DFT results

w-GaN:Lu with Lu at 41.7% of cation sites, cell relaxed to zero stress, single Ga28Lu20N48 SQS, all units switched together via the layered hexagonal phase
functional: LDA
remark: the same calculation in r2SCAN+rVV10 missed its lab check; real films switch at far lower fields
intrinsic coercive field from the maximum slope of the switching path, forward: 16.4 MV/cm
backward-switching intrinsic E_c, from the steepest gradient of the energy–polarization path: 17.7 MV/cm

the reaction AlH(acac)* → Al(acac)* + H* on Al/Rh-terminated RhAl(110), acac: acetylacetonate
functional: harmonic transition-state theory on RPBE//rev-vdW-DF2
remark: an earlier saddle may be higher
log10 of the forward rate coefficient in s⁻¹ at 200 °C: 12.2
log10 of the forward rate coefficient in s⁻¹ at 300 °C: 12.4
log10 of the forward rate coefficient in s⁻¹ at 400 °C: 12.6
log10 of the site-normalized backward rate constant in s⁻¹ at unit coverages, 300 °C: 12.1

Sc3P2 (space group Pnma), at the r2SCAN equilibrium geometry, lattice constants ordered b < a < c
functional: r2SCAN
ballistic conductance per unit area across the (111) plane: 0.319 ×10¹⁵ S/m²

gas-phase reaction TaBr5 + H2 → TaHBr4 + HBr
functional: transition-state theory on CCSD(T)//PBE0-D3(BJ)
remark: not checked against measurements
decadic logarithm of the rate per molecule (s⁻¹) at T = 200 °C with 100 Pa of the co-reactant: -8.2
decadic logarithm of the rate per molecule (s⁻¹) at T = 300 °C with 100 Pa of the co-reactant: -6.2
decadic logarithm of the rate per molecule (s⁻¹) at T = 400 °C with 100 Pa of the co-reactant: -4.7

otherwise H-covered 4H-SiC(000-1), reaction SiHCl(g) → SiHCl* (addition to dangling bonds; the Si atom bridges the two sites) at two neighbouring top atoms (bare C and bare C), slab model with a 0.98 nm² lateral cell
functional: rev-vdW-DF2//r²SCAN+rVV10
remark: not checked against measurements; one of the step's bonds has already formed
adsorption energy of the reactant before it reacts (negative values mean binding): -2.96 eV

transfer of the CF3C(O)CC(CF3)O ligand from adsorbed Rh(CF3C(O)CC(CF3)O) to the Rh(111) surface, giving Rh* and CF3C(O)CC(CF3)O*
functional: optB88-vdW//rev-vdW-DF2
remark: the same calculation in rev-vdW-DF2 missed its lab check
activation energy from the adsorbed reactant: 0.43 eV

tetragonal (P42/nmc) ZrO2 co-doped with 6.25 at.% Sr and 6.25 at.% Mo (cation basis), relaxed lattice parameters and positions (zero stress), one Zr28Sr2Mo2O64 SQS, no configurational averaging
functional: r²SCAN+rVV10
effective number of nearest neighbors of Sr: 7.9
average bond length l_av of Sr: 2.447 Å
effective number of nearest neighbors of Zr: 6.5
average bond length l_av of Zr: 2.149 Å
effective number of nearest neighbors of Mo: 4.1
average bond length l_av of Mo: 1.805 Å

the aqueous cleavage of the Si-N bond of Si(SiH3)(NH2)2-NHSiH3 (a cluster model of silicon-rich nitride) by HF with H3O⁺, 3 further explicit waters, etchant at 1 mol/L, its parts already together, an alternative to the lowest path found, associative path
functional: PBE0-D3(BJ)/SMD//B3LYP-D4
remark: this method missed its lab check; ωB97M-V's Si-N barriers are far below those from measured etch rates
free energy of activation ΔG_act (25 °C, max. rise from reactants or any prior minimum): 42.6 kJ mol⁻¹

polar orthorhombic (Pca21) ZrO2 with Nd on 6.25% of the cation sites and compensating vacancies on 1.56% of the O sites, (111) film at 0% biaxial strain, one quasi-random Zr30Nd2O63 cell, single domain, axis 1 the long one and 3 along the polarization as counted from fluorite
functional: PBEsol
remark: not checked against measurements
d33,f along the film normal: -2.58 pm/V

bare Mo(110) slab, reaction [CHO2]* + Mo(CO)6 → [CHO2]Mo(CO)5* + CO at a full inhibitor layer of HCOOH (bound by HCOOH → CHO2* + ½ H2; 7.2 per nm²), 1.54 nm² periodic slab, gas held at 10 Pa
functional: transition-state theory on rev-vdW-DF2//r²SCAN+rVV10
remark: not checked against measurements; with estimated vibrations
log10 of the net rate per site in s⁻¹ at 150 °C, ignoring competing reactions: -19.1
log10 of the net rate per site in s⁻¹ at 250 °C, ignoring competing reactions: -16.1
log10 of the net rate per site in s⁻¹ at 350 °C, ignoring competing reactions: -14.1

step in which adsorbed C2H5 and adsorbed O react to give adsorbed CH3CH and adsorbed OH on Ru(0001)
functional: rev-vdW-DF2
remark: this method missed its lab check
E_act vs. separately adsorbed reactants: 1.36 eV

CdTe (space group F-43m), tensile axis ∥ [100], all other σ_ij = 0
functional: r2SCAN
remark: past the first instability in r2SCAN
transverse strain along [010] at 47.5% tensile strain: -13.7 %

D1a Ni4W, relaxed using the r2SCAN functional
functional: PBEsol
ρλ along the a axis at constant λ: 14.3 ×10⁻¹⁶ Ω m²
ρλ along the c axis at constant λ: 9.03 ×10⁻¹⁶ Ω m²
ρλ (constant λ, from direction-averaged σ): 12.0 ×10⁻¹⁶ Ω m²

amorphous In-Zn oxide (In:Zn = 1:1), In atom (bonded to 6 O; 2.67 Å from the defect) at interstitial H (charge -1; as a hydroxyl; nearest metals In at 2.3 Å, In at 2.7 Å, Zn at 2.8 Å, In at 2.8 Å and Zn at 3.0 Å)
functional: HSE06 on r²SCAN geometries
remark: such values missed their lab check, which had only other elements; a learned potential made the glass; it may ionize in a larger cell; metals trap two of the electrons, and in HSE06 such forms are almost never as stable as charge +1; includes a lasting rearrangement of the glass
¹¹⁵In quadrupolar coupling constant C_Q: -114 MHz

isolated Cu adatom on W(110) with 25% Pd in the top layer
functional: r²SCAN+rVV10
remark: this method missed its lab check on metal adatoms; the added element's arrangement is assumed
adsorption energy referenced to the isolated gas-phase atom (negative if bound): -3.899 eV

InGaZnO4 in a low-density amorphous state at 5.53 g/cm³, In atom (bonded to 5 O; 3.48 Å from the defect) at interstitial H (charge +1; as a hydroxyl; nearest metals In at 2.5 Å, Zn at 2.6 Å, In at 2.6 Å, Zn at 2.7 Å and Ga at 2.9 Å)
functional: LAK on r²SCAN geometries
remark: such values missed their lab check, which had only other elements; a learned potential made the glass; includes a lasting rearrangement of the glass
¹¹⁵In quadrupolar coupling constant C_Q: 158 MHz